Simulation summary

Formula  Space group  Theory  Remark  Formation energy referenced to the Pm phases of WMo3Te8 and WMo3S8 [meV per atom]
monoclinic Mo3WTe7S  Pm  DFT-LDA  doubtful: it includes the strain energy of another functional's geometry  30.22